{"formula": "SrCuAs", "sg": "P6_3/mmc", "xc": "HSE06", "calculated minimum direct band gap [eV]": 0.891}
{"formula": "Nb2Pt", "sg": "I4/mcm", "lab value": "Nb2Pt (P42/mnm): band gap 0 eV (a metal, no gap)", "xc": "HSE06", "calculated band gap E_g [eV]": 0.00}
{"formula": "Mg2IrSi2", "sg": "P4/mbm", "case": "neutral Si vacancy, 40-atom cell", "xc": "OFR2", "density of states N(E) averaged over approximately E_F ± 0.4 eV [states/eV per atom]": 0.244}
{"formula": "Na2BeGeSe4", "sg": "I-4", "xc": "r2SCAN", "elastic stiffness coefficient c11 [GPa]": 74.14, "elastic stiffness coefficient c12 [GPa]": 26.05, "elastic stiffness coefficient c13 [GPa]": 28.66, "elastic stiffness coefficient c33 [GPa]": 31.60, "elastic stiffness coefficient c44 [GPa]": 21.15}
{"formula": "Co5Ga4Al", "sg": "P4/mmm", "case": "(101) surface, 11.1 Å film", "xc": "HSE06", "net spin moment [μB/atom]": 0.54}
{"formula": "Mg3IrAu2", "sg": "P4/mmm", "case": "(1 1 0) facet, film thickness 13.4 Å", "xc": "r2SCAN+SOC", "remark": "doubtful: it includes the strain energy of another functional's geometry", "E_surf [J m-2]": 1.31}
{"formula": "SnGe7", "sg": "P-4m2", "case": "Al substituting for Sn, 1 in 4", "xc": "r2SCAN", "calculated energy gap between occupied and unoccupied states [eV]": 0.000}
{"formula": "delafossite AgInO2", "sg": "R-3m", "case": "Cr substituting for In, 1 in 7", "xc": "r2SCAN", "substitutional energy [eV]": -1.38}
{"formula": "TiRhP", "sg": "P-62m", "case": "(10-10) surface, 16.2 Å film", "xc": "MS-PBEl", "remark": "doubtful: it includes the strain energy of another functional's geometry", "E_surf [J m-2]": 2.34}
{"formula": "Y3GaN", "sg": "Pm-3m", "xc": "rMGGAC", "density of states N(E) averaged over approximately E_F ± 0.4 eV [states/eV per atom]": 0.385}
{"formula": "Ba2SrS3", "case": "(100) surface slab, roughly 11 Å in thickness, corresponding to a {110} face of the cubic parent", "xc": "PBEsol", "ionisation energy [eV]": 3.79}
{"formula": "Hf3P", "sg": "Cmcm", "case": "neutral H interstitial, 24-atom cell", "xc": "rMS-RPBEl", "density of states N(E) averaged over approximately E_F ± 0.4 eV [states/eV per atom]": 0.612}
{"formula": "A15 Mo3Ir", "case": "Ta on the Mo site, doped with 16.7% tantalum", "xc": "HSE06", "density of states N(E) averaged over approximately E_F ± 0.4 eV [states/eV per atom]": 0.798}
{"formula": "TiMnGa4", "sg": "P4/mmm", "case": "Hf on the Ti site, 1 in every 4 substituted", "xc": "HSE06", "density of states N(E) averaged over approximately E_F ± 0.4 eV [states/eV per atom]": 0.216}
{"formula": "Pb3Sn2STe4", "sg": "R3m", "case": "(11-20) surface, 4.4 Å film", "xc": "PBEsol", "E_surf [J m-2]": 0.25}
{"formula": "BeZn3Se2S2", "sg": "Cmm2", "xc": "AM05+U", "longitudinal acoustic velocity (polycrystalline average) [km/s]": 5.141, "aggregate shear-wave velocity V_S [km/s]": 2.859, "Debye temperature Θ_D from the average sound velocity [K]": 356.0}